Simulation summary

Br$_{7}$Cd$_{4}$I (space group Pm) / MS-PBEl (remark: doubtful: it includes the strain energy of another functional's geometry) / energy of mixing from CdBr2 and CdI2 in the R-3m structure 2.770 meV/atom